| compound | case | theory | remark | energy of mixing from BiOBr and SbOBr as such sheets [meV/atom] |
|---|---|---|---|---|
| BiSbO₂Br₂ | nanosheet | r2SCAN | doubtful: the cell and its end members may not have kept one structure | -18.48 |